Computed values

Calculations on interstitial Mg at the 30° Shockley partial in Si [Fd-3m] (Burgers vector 1/6⟨112⟩, line along ⟨110⟩, glide plane (111), core structure: glide set, with its core atoms paired along the line, one defect per 15.4 Å of line) with HSE06 on r2SCAN geometries (remark: the same calculation in r2SCAN missed its lab check) yield a binding energy to the dislocation (positive if they attract, Fermi level at mid-gap, charge +1 at the core and +2 in the bulk) of 1.02 eV, a binding energy to the dislocation (positive if they attract, charge +2) of 0.94 eV and a binding energy to the dislocation (positive if they attract, charge +1) of 1.37 eV.